Simulation summary

Compound, Case, Theory, Remark, Result
"Si(100)-(2×1), with one H on each dimer atom", "ordered monolayer of the alkene C12H7F17 (Si-H* + R-CH=CH2 → Si-CH2CH2R*, R = 1H,1H,2H,2H-perfluorodecyl)", r2SCAN+rVV10 on rev-vdW-DF2 geometries, this kind of calculation missed its lab check, "molecular surface concentration (2.26 or 3.38, whichever has the lower energy per molecule) 3.38 molecules/nm²"
gas-phase electron-impact dissociative ionization e + GeH(GeH3) → GeH⁺ + GeH3 + 2e, -, ωB97M-V//ωB97X-D3(BJ), not checked against measurements, thermochemical threshold at 0 K 9.95 eV
Mo at the (10-11)[1-210] symmetric tilt grain boundary in hcp Ru, "substituted for Ru, areal solute concentration 2.53 atoms/nm²", LAK + Landauer transport, the same calculation in r2SCAN missed its lab check on pure metals' clean boundaries; may not be converged, solute-induced increase in specific grain boundary resistance 0.063 fΩ m²; RA product 0.351 fΩ m²; electron reflection coefficient R (mean) 36.4 %; Landauer–Büttiker conductance per unit area 1.037 ×10¹⁵ S/m²
the gas-phase reaction La(NiPr2)3 → La(NiPr2)2 + NiPr2, -, a collision-limit estimate on r2SCAN-D4//PBE0-D3(BJ), not checked against measurements, upper bound on log10(k∞/s⁻¹) at 200 °C -15.9; upper bound on log10(k∞/s⁻¹) at 300 °C -9.5; upper bound on log10(k∞/s⁻¹) at 400 °C -5.0
neutral aqueous hydrolysis of WO2(OH)–OWO2OH (a cluster mimicking WO3) at the W–O bond, "hydrolysis in pure water, 3 additional explicit water molecules", LC-ωPBE-D3(BJ)/SMD//B3LYP-D4, "this method missed its lab check; the metal has fewer neighbors than in many solids, so may react far more easily than its film; the metal may hold too few waters; ωB97M-V's barriers on metals are below measured ones; forms with a further bridge, which can be much lower, were left out", "ΔG‡(25 °C, largest rise from reactants or any earlier minimum) 50.2 kJ/mol; base-10 logarithm of the per-bond Eyring rate (s⁻¹) in neat water at 25 °C 4.0"
"F-transfer step from adsorbed CF3C(O)O to the Cu(111) surface, CF3C(O)O* → CF2C(O)O* + F*", -, harmonic transition-state theory on optB88-vdW//rev-vdW-DF2, the same calculation in rev-vdW-DF2 missed its lab check on barriers, base-10 logarithm of the forward reaction rate constant in s⁻¹ at 200 °C 0.1; base-10 logarithm of the forward reaction rate constant in s⁻¹ at 300 °C 2.4; base-10 logarithm of the forward reaction rate constant in s⁻¹ at 400 °C 4.1; log10 of the backward rate constant in site⁻¹ s⁻¹ at 300 °C and unit coverages 8.3
breakdown of CH3NH already adsorbed on Ni/Si-terminated NiSi(111) into CH3* and NH*, -, harmonic transition-state theory on RPBE//rev-vdW-DF2, -, base-10 logarithm of the forward reaction rate constant in s⁻¹ at 200 °C -9.0; base-10 logarithm of the forward reaction rate constant in s⁻¹ at 300 °C -5.2; base-10 logarithm of the forward reaction rate constant in s⁻¹ at 400 °C -2.5; log10 of the backward rate constant in site⁻¹ s⁻¹ at 300 °C and unit coverages -12.0
monoclinic Hf0.5Zr0.5O2 (P21/c) alloyed with Ce at 12.5% of the metal sites, "σ = 0, single SQS configuration, Hf14Zr14Ce4O64", r2SCAN+rVV10, -, ECN of O 3.4; average bond distance of O to its bonded neighbors 2.151 Å
gaseous Hf(tBu)(NMe2)3, -, PBE0-D3(BJ), -, magnitude of the dipole moment 1.78 D; HOMO level -5.70 eV; computed ε_LUMO − ε_HOMO 5.38 eV; ZPVE 955.3 kJ/mol; S°_298 640 J/(mol K); harmonic wavenumber of the strongest infrared band 2966 cm⁻¹
an extra Ir atom in fluorosilicate glass (SiOF) with 7% F, "charge +3, mean over cells' lowest sites", r2SCAN, this method missed its lab check; the glass is a bond-switching model, shortest Ir–X distance (X = any atom) 2.05 Å
amorphous oxide of In and Ga in the atomic ratio 2:1, "O atom (bonded to 2 In and 2 Ga; 3.65 Å from the defect) at interstitial H (charge +1; as a hydroxyl; nearest metals In at 2.5 Å, In at 2.6 Å, Ga at 2.6 Å, In at 2.6 Å and In at 2.7 Å)", r2SCAN, such values missed their lab check; a learned potential made the glass, ¹⁷O NMR quadrupolar coupling parameter C_Q 2.62 MHz; quadrupole asymmetry parameter η 0.68
corundum-type Ga2O3, "Mg-for-Ga substitution, defect charge -1, concentration 1e20 cm⁻³, carrier-phonon scattering not included", HSE06 (partly with r2SCAN force constants) + T-matrix and Boltzmann transport, the same calculation in r2SCAN missed its lab check on dopants that give free carriers; the defect's scattering is probably a little low, mean phonon-defect scattering rate at 1.5 THz (force-constant perturbation only) 0.054 ns⁻¹; mean phonon-defect scattering rate at 2 THz (force-constant perturbation only) 0.23 ns⁻¹; mean phonon-defect scattering rate at 3 THz (force-constant perturbation only) 1.9 ns⁻¹; mean phonon-defect scattering rate at 4 THz (force-constant perturbation only) 10 ns⁻¹; mean phonon-defect scattering rate at 6 THz (force-constant perturbation only) 11 ns⁻¹; mean phonon-defect scattering rate at 8 THz (force-constant perturbation only) 35 ns⁻¹